{"compound": "Pt2KRbO4", "space_group": "Amm2", "method": "HSE06", "mean density of states in a window of roughly ±0.2 eV centred on EF [states/eV per atom]": 0.278}